Simulation summary

compound	symmetry	case	theory	remark	D(E) averaged from about 0.2 eV below to about 0.2 eV above E$_{F}$ [states/eV per atom]
rhombohedral ordered Sn$_{0.1}$Si$_{0.4}$Ge$_{0.5}$	R3m	ε$_{biax}$ = -2% in the (11$\bar{2}$0) plane	DFT-PBE	doubtful: the k-mesh, or the interpolation on it, may be too coarse	0.062